Simulation summary

With r2SCAN, we obtain for orthorhombic Ga₄O₇Sr (space group Pmn2₁, No. 31) a VB1–VB2 splitting of 0.00 eV.
Calculations on orthorhombic S₃SnSr (space group Pnma, No. 62) with r2SCAN yield a VB1–VB2 splitting of 0.00 eV.
Calculations on monoclinic neodymium orthoantimonate (NdSbO₄) (space group P2₁/c, No. 14) with r2SCAN yield a VB1–VB2 splitting of 0.00 eV.
With r2SCAN, we obtain for monoclinic strontium gallate (SrGa₂O₄) (space group P2₁/c, No. 14) a VB1–VB2 splitting of 0.00 eV.
Calculations on monoclinic Ba₂O₅Po (space group C2/c, No. 15) with r2SCAN yield a VB1–VB2 splitting of 0.00 eV.
Calculations on trigonal F₉HgRb₃Zn₂ (space group P3̄m1, No. 164) with r2SCAN yield a VB1–VB2 splitting of 0.00 eV.
Calculations on monoclinic ordered CuAlTe₀.₅Se₁.₅ (space group C2, No. 5) with r2SCAN yield a VB1–VB2 splitting of 0.05 eV.
Calculations on orthorhombic BaCaP₂Zn (space group Cmc2₁, No. 36) with r²SCAN+rVV10 yield a VB1–VB2 splitting of 0.42 eV.
Calculations on cubic barium aluminum niobate (Ba₂AlNbO₆) (space group Fm3̄m, No. 225) with r2SCAN yield a VB1–VB2 splitting of 0.00 eV.
With r2SCAN, we obtain for trigonal CsF₆SbSn (space group P3, No. 143) a VB1–VB2 splitting of 1.06 eV.
Calculations on Ba3Ge4P6 (space group P21/m) with r²SCAN+rVV10 yield a VB1–VB2 splitting of 0.23 eV.
With r2SCAN, we obtain for monoclinic BiKNa₄O₅ (space group C2/m, No. 12) a VB1–VB2 splitting of 0.08 eV.
With r2SCAN, we obtain for tetragonal F₄PdRb₂ (space group P4/mmm, No. 123) a VB1–VB2 splitting of 0.51 eV.
With r²SCAN+rVV10, we obtain for rhombohedral BrCdSbSr (space group R3̄m, No. 166) a VB1–VB2 splitting of 0.00 eV.
With r2SCAN, we obtain for rhombohedral Ba₃O₆RhY (space group R3̄c, No. 167) a VB1–VB2 splitting of 0.00 eV.
With r2SCAN, we obtain for cryolite-type sodium hexafluorogallate a VB1–VB2 splitting of 0.00 eV.
With r2SCAN, we obtain for beta-lithium sulfate a VB1–VB2 splitting of 0.00 eV.
With r2SCAN, we obtain for Tl2WO4 (space group P-3m1) a VB1–VB2 splitting of 0.41 eV.
Calculations on monoclinic CdNa₂S₄Th (space group P2/m, No. 10) with r2SCAN yield a VB1–VB2 splitting of 0.34 eV.
Calculations on monoclinic BaNNb₃O₇ (space group Cm, No. 8) with r2SCAN yield a VB1–VB2 splitting of 0.55 eV.
Calculations on monoclinic F₁₈O₈Pb₇V₄ (space group P2₁/c, No. 14) with r2SCAN yield a VB1–VB2 splitting of 0.00 eV.
Calculations on rhombohedral Ag₂Cl₆IrK (space group R3̄, No. 148) with r²SCAN+rVV10 yield a VB1–VB2 splitting of 0.01 eV.
With r2SCAN, we obtain for LiNdP4N8 (space group Pnma) a VB1–VB2 splitting of 0.00 eV.
Calculations on C18H12O14Y2 (space group P-1) with r²SCAN+rVV10 yield a VB1–VB2 splitting of 0.28 eV.
Calculations on triclinic C₈H₆BrIN₂O₃ (space group P1̄, No. 2) with r²SCAN+rVV10 yield a VB1–VB2 splitting of 0.03 eV.
Calculations on rhombohedral Br₆HgNa₂Sr (space group R3, No. 146) with r²SCAN+rVV10 yield a VB1–VB2 splitting of 0.00 eV.
Calculations on monoclinic Sb₂Te₅ (space group C2/m, No. 12) with r²SCAN+rVV10 yield a VB1–VB2 splitting of 0.46 eV.
With r²SCAN+rVV10, we obtain for triclinic C₂₂H₁₀Cl₄N₂ (space group P1̄, No. 2) a VB1–VB2 splitting of 1.03 eV.
Calculations on tetragonal AsKO₄Rb₂ (space group I4̄2m, No. 121) with r2SCAN yield a VB1–VB2 splitting of 0.12 eV.
With r2SCAN, we obtain for monoclinic ordered Cs₀.₅Rb₁.₅ZnPb (space group Pm, No. 6) a VB1–VB2 splitting of 0.34 eV.
Calculations on orthorhombic B₄H₁₂O₃Sr₃ (space group Cmc2₁, No. 36) with r2SCAN yield a VB1–VB2 splitting of 0.00 eV.
With r²SCAN+rVV10, we obtain for hexagonal BaBiK (space group P6₃/mmc, No. 194) a VB1–VB2 splitting of 1.28 eV.